Computed values

Seᵢ⁰ in ZrTiS₂Se₂ in No. 156 (under -3% of biaxial strain in the (0001) plane, 24-atom cell, from the pure elements) was studied in DFT-LDA (remark: doubtful: it includes the strain energy of another functional's geometry), where its defect formation energy equals 1.97 eV.
Within AM05, InGa₂AsP₂ in No. 9 (remark: doubtful: it includes the strain energy of another functional's geometry) is found to have an energy of formation of -0.31 eV per atom.